DFT results

gallium(III) arsenide, Cu interstitial defect (Cu_{i}) by DD-RSH-CAM → distance between Cu and its nearest neighbor As in the +1 charge state 2.41 Å
CuAu-ordered GaAlAs2 (P-4m2), Cu on the Al site (Cu_{Al}), alloy with an ordered atomic arrangement by DD-RSH-CAM → distance between Cu and its nearest neighbor As in the 0 charge state 2.42 Å, off-center displacement of Cu (charge state 0) 0.05 Å, distance between Cu and its nearest neighbor As in the -1 charge state 2.42 Å, off-center displacement of Cu (charge state -1) 0.01 Å, distance between Cu and its nearest neighbor As in the -2 charge state 2.39 Å, off-center displacement of Cu (charge state -2) 0.01 Å
aluminum arsenide, Cu on the Al site (Cu_{Al}) by r2SCAN → distance between Cu and its nearest neighbor As in the -1 charge state 2.39 Å, off-center displacement of Cu (charge state -1) 0.02 Å, distance between Cu and its nearest neighbor As in the -2 charge state 2.37 Å, off-center displacement of Cu (charge state -2) 0.00 Å
alpha-arsenic tritelluride (C2/m), Cu interstitial defect (Cu_{i}) by DD-RSH-CAM (remark: this charge state isn't settled) → distance between Cu and its nearest neighbor As in the +1 charge state 2.46 Å